Simulation summary

CsPo (#194) | r²SCAN+rVV10 | computed energy gap 0.00 eV
MgTaIr2 (P4/mmm), (110) surface, 4.2 Å film | DFT (r2SCAN) | computed energy gap 0.00 eV
Ta2WC3 (#139), (001) surface, 13.2 Å slab | DFT (r2SCAN) | computed energy gap 0.00 eV
In2AlN2As (#44), (100) surface, 5.5 Å slab | DFT (PBEsol) | computed energy gap 0.55 eV
KNaHg2Br6 (#148), (11-20) surface, 14.2 Å slab | DFT-LDA | computed energy gap 2.36 eV
CsPbTlBr6 (P312), (11-20) surface, 7.5 Å film | DFT (PBEsol) | computed energy gap 1.79 eV
Cu4As (#87), (110) surface, 12.3 Å slab | hybrid DFT (HSE06) | computed energy gap 0.00 eV
RbCdSbBr2Cl4 (C2) | optPBE-vdW | computed energy gap 3.19 eV
RuPS (P21/c), (001) surface, 8.1 Å film | hybrid DFT (HSE06) | computed energy gap 0.00 eV
CaIn2Ga2 (#139), (100) surface, 6.8 Å slab | DFT (r2SCAN) | computed energy gap 0.00 eV
WMoPt4 (P4/mmm), (110) surface, 3.9 Å film | hybrid DFT (HSE06) | computed energy gap 0.00 eV
Rb2TeAt6 (#87), (101) surface, 20.2 Å slab | hybrid DFT (HSE06) | computed energy gap 1.73 eV
Sr2NH (#166) | PBEsol+D3 | computed energy gap 1.75 eV
CdTe (P42/mnm), (101) surface, 11.9 Å film | hybrid DFT (HSE06) | computed energy gap 2.23 eV; vs measured: bulk CdTe (F-43m): band gap = 1.45 eV (bulk)
Ba4SnGeP4 (#4) | hybrid DFT (HSE06) | computed energy gap 0.94 eV
NiAs-type NbS (P63/mmc) | hybrid DFT (HSE06) | computed energy gap 0.00 eV
HgAlSCl (#156), (11-20) surface, 5.4 Å slab | GW (G0W0@r²SCAN) | computed energy gap 5.59 eV
TiTaSn, (001)-oriented slab, around 7 angstroms thick, outermost tin swapped out for antimony | PBEsol+DMFT | computed energy gap 0.00 eV
TbNi2B2C (I4/mmm), (100) surface, 3.5 Å film | hybrid DFT (HSE06) | computed energy gap 0.00 eV
SrCdAsI (#166), 2D slab, 1L | HSE12 | computed energy gap 1.69 eV
ordered Mg2Si0.25Sn0.75 (#221), (111) surface, 7.7 Å slab | HISS | computed energy gap 1.03 eV
ZrPtPdIn (#216), (110) surface, 6.9 Å slab | hybrid DFT (HSE06) | computed energy gap 0.00 eV
TaPt2 (#139), (110) surface, 7.2 Å slab | r²SCAN+SOC | computed energy gap 0.00 eV
Sc6InGaN8 (#5) | hybrid DFT (HSE06) | computed energy gap 1.95 eV
Cs3KLi2Sb2 (#6) | hybrid DFT (HSE06) | computed energy gap 1.41 eV
HfTiMoCu (P4mm) | hybrid DFT (HSE06) | computed energy gap 0.00 eV
ordered Mg0.5Cd0.5S (#59) | DFT (r2SCAN) | computed energy gap 1.77 eV
ScZr4In (#65), (010) surface, 14.1 Å slab | HISS | computed energy gap 0.00 eV
Cs2SiF2Br2Cl2 (#69) | MS2 | computed energy gap 4.51 eV
NdIrInAl4 (#123) | DFT (r2SCAN) | computed energy gap 0.00 eV
Pb2Sn2SeTe3 (#166), (10-10) surface, 5.1 Å slab | HSE12 | computed energy gap 0.87 eV
RhNbSe2Te2 (#6), 2D slab, 1L | HSE06+D3(BJ) | computed energy gap 0.52 eV